Within SCAN, L10 IrMn (space group P4/mmm) is found to have a density of states within about 0.4 eV of the Fermi level of 1.044 states/eV per atom and a largest spin moment on one atom of 3.153 μB.
Ti3Nb2VN6 (space group Amm2) was studied in TPSS, where its density of states within about 0.4 eV of the Fermi level equals 0.460 states/eV per atom.
SrLa2Cu2O6 (space group I4/mmm) (uniaxial [100] strain of -2%) was studied in DFT (PBEsol), where its density of states within about 0.4 eV of the Fermi level equals 0.161 states/eV per atom, its energy relative to the unstrained cell equals 3.933 meV/atom and its uniaxial stress, positive in tension equals -4.787 GPa.
germanium diselenide (GeSe2) (space group Pa-3) was studied in rVV10, where its density of states within about 0.4 eV of the Fermi level equals 0.160 states/eV per atom and its energy relative to the I-42d structure equals 82.96 meV/atom.
Within rVV10, NbMoTe4 (space group P2_1/m) is found to have a density of states within about 0.4 eV of the Fermi level of 0.515 states/eV per atom.
TaMo2ReS8 (space group P3m1) was studied in DFT (PBE), where its density of states within about 0.4 eV of the Fermi level equals 0.369 states/eV per atom, its spin polarisation near the Fermi level equals 6.00 % and its largest spin moment on one atom equals 0.217 μB.
AlMn (space group P4/mmm) was studied in r²SCAN+rVV10 (remark: not the ground state; doubtful: it relaxed to a cell whose proportions differ from the given one's by over 8%), where its density of states within about 0.4 eV of the Fermi level equals 0.945 states/eV per atom and its largest spin moment on one atom equals 3.291 μB. Measurements on AlMn (τ, P4/mmm) find an ordered moment of 1.94 μB (for Mn).
Within r2SCAN meta-GGA, HfZr2N3 (space group C2/m) (C2/m-ordered) is found to have a density of states within about 0.4 eV of the Fermi level of 0.305 states/eV per atom.
InGaTeSe (space group P2/m) (uniaxial [001] strain of +0.8%) was studied in DFT (PBE), where its density of states within about 0.4 eV of the Fermi level equals 0.390 states/eV per atom, its energy relative to the unstrained cell equals 0.116 meV/atom and its uniaxial stress, positive in tension equals 0.268 GPa.
Within RPBE, Fe2PtPd (space group P4/mmm) (ferromagnetic configuration) is found to have a density of states within about 0.4 eV of the Fermi level of 0.707 states/eV per atom, a spin polarisation near the Fermi level of -53.78 % and a largest spin moment on one atom of 3.126 μB.
vanadium disulfide (VS2) (space group Pa-3) (+1% (001) biaxial strain) was studied in DFT (PBEsol) (remark: doubtful), where its density of states within about 0.4 eV of the Fermi level equals 0.926 states/eV per atom and its spin polarisation near the Fermi level equals 52.79 %.
Within r²SCAN+rVV10, B2NSb (space group P3m1) (pressurized to 2 GPa) (remark: doubtful: the average over energy may be far from the value at the Fermi level itself, and can even change the other way) is found to have a density of states within about 0.4 eV of the Fermi level of 0.243 states/eV per atom.
PtMo3Te8 (space group Pmm2) (under biaxial strain of +1.5% in the (010) plane, other dimensions fixed) was studied in DFT-LDA, where its density of states within about 0.4 eV of the Fermi level equals 0.420 states/eV per atom.
Ge3C2S2 (space group P3) was studied in DFT (PBEsol), where its density of states within about 0.4 eV of the Fermi level equals 0.192 states/eV per atom.
Within SCAN, RuCoNiAl6 (space group P-3m1) (P-3m1-ordered, unlike-pair fraction 33%) is found to have a density of states within about 0.4 eV of the Fermi level of 0.488 states/eV per atom.
Within DFT (PBEsol), Mn5Si3-type Y5Si3 (ε = -1.5% along [0001], all other strain components zero) is found to have a density of states within about 0.4 eV of the Fermi level of 0.689 states/eV per atom, an energy relative to the unstrained cell of 2.241 meV/atom and a uniaxial stress, positive in tension of -1.998 GPa.
Within WC, TiMoN2 (space group P3m1) is found to have a density of states within about 0.4 eV of the Fermi level of 0.404 states/eV per atom.
Within DFT (PBE), HfTaMoC3 (space group C2/c) (uniaxial [010] strain of -2%) is found to have a density of states within about 0.4 eV of the Fermi level of 0.390 states/eV per atom, an energy relative to the unstrained cell of 6.698 meV/atom and a uniaxial stress, positive in tension of -9.621 GPa.
SiZrCrN3 (space group P3m1) was studied in DFT (PBE), where its density of states within about 0.4 eV of the Fermi level equals 0.239 states/eV per atom and its largest spin moment on one atom equals 2.021 μB.
Within r2SCAN meta-GGA, Hf3Ni2Si3 (space group Cmcm) (+0.5% (001) biaxial strain) is found to have a density of states within about 0.4 eV of the Fermi level of 0.441 states/eV per atom.
TaNbW2S8 (space group Pm) was studied in DFT (PBEsol), where its density of states within about 0.4 eV of the Fermi level equals 0.487 states/eV per atom.
Pt4S3Se3Te2 (space group Pm) was studied in DFT (PBE), where its density of states within about 0.4 eV of the Fermi level equals 0.243 states/eV per atom.
Within optB88-vdW, ordered W0.5Mo0.5Al5 (space group P312) (ε = +1.5% along [1-100], all other strain components zero) is found to have a density of states within about 0.4 eV of the Fermi level of 0.184 states/eV per atom.
Within DFT (PBEsol), Nb4Al3C6 (space group P6_3/mmc) is found to have a density of states within about 0.4 eV of the Fermi level of 0.212 states/eV per atom.
SbVSe4 (space group P6_3/mmc) was studied in vdW-DF-C09, where its density of states within about 0.4 eV of the Fermi level equals 0.633 states/eV per atom, its spin polarisation near the Fermi level equals 44.68 % and its largest spin moment on one atom equals 1.279 μB.
Within DFT (PBE), HfNb7C2N6 (space group Pmm2) (at 10 GPa) is found to have a density of states within about 0.4 eV of the Fermi level of 0.424 states/eV per atom.
TaNb5N6 (space group P-6m2) was studied in DFT-LDA, where its density of states within about 0.4 eV of the Fermi level equals 0.152 states/eV per atom.
Within DFT (PBEsol), Hf2ZrNbO8 (space group Pmm2) (-2% biaxial strain in the (001) plane) (remark: doubtful: the average over energy may be far from the value at the Fermi level itself, and can even change the other way) is found to have a density of states within about 0.4 eV of the Fermi level of 0.267 states/eV per atom.
Within DFT (PBEsol), CoCuTe4 (space group P2_1/c) (-1.5% (001) biaxial strain) is found to have a density of states within about 0.4 eV of the Fermi level of 0.412 states/eV per atom, an energy relative to the unstrained cell of 5.720 meV/atom and a mean in-plane stress, positive in tension of -2.770 GPa.
Within r2SCAN meta-GGA, HfZrN2 (space group P-6m2) (-1% uniaxial strain along [0001]) is found to have a density of states within about 0.4 eV of the Fermi level of 0.237 states/eV per atom, an energy relative to the unstrained cell of 2.034 meV/atom and a uniaxial stress, positive in tension of -5.426 GPa.
Within DFT (PBE), CPb3 (space group Pm) (-3.6% uniaxial strain along [100], other dimensions held) is found to have a density of states within about 0.4 eV of the Fermi level of 0.363 states/eV per atom.
ordered Zr0.125Ti0.875N (space group C2/m) (under biaxial strain of +1% in the (001) plane, other dimensions fixed) was studied in AM05, where its density of states within about 0.4 eV of the Fermi level equals 0.409 states/eV per atom.